Simulation summary

With ωB97M-V//ωB97X-D3(BJ), we obtain for gaseous Pt(CO)3(NMe3) (name: tricarbonyl(trimethylamine)platinum) (remark: not checked against measurements) an ionisation energy (vertical) of 7.95 eV, an IE_ad of 7.19 eV, an AEA (anion consists of loosely bound fragments) of 0.94 eV and a vertical detachment energy (VDE) of the anion as a loosely bound fragment complex of 1.38 eV.
Calculations on gaseous InCl2(hfac) (name: dichloro(hexafluoroacetylacetonato)indium) with ωB97M-V//ωB97X-D3(BJ) (remark: not checked against measurements) yield an ionisation energy (vertical) of 10.53 eV, an IE_ad of 9.81 eV, an EA_vert of 1.94 eV, an EA_ad of 2.60 eV and an E(neutral) − E(anion) at the anion's equilibrium geometry of 3.17 eV.
Calculations on gaseous VEt4 (name: tetraethylvanadium) with PBE0-D3(BJ)//ωB97X-D3(BJ) (remark: not checked against measurements) yield an ionisation energy (vertical) of 6.78 eV, an adiabatic IP (cation undergoes rearrangement) of 5.49 eV, an EA_vert of 0.89 eV, an EA_ad of 1.38 eV and an E(neutral) − E(anion) at the anion's equilibrium geometry of 1.72 eV.
With B2GP-PLYP-D3(BJ)//ωB97X-D3(BJ), we obtain for gaseous Sc(vinyl)3 (name: trivinylscandium) (remark: not checked against measurements) an ionisation energy (vertical) of 9.01 eV, an adiabatic IP (cation undergoes rearrangement) of 5.39 eV, an adiabatic EA with rearrangement of the anion of 0.24 eV and an anion VDE (rearranged anion structure) of 0.79 eV.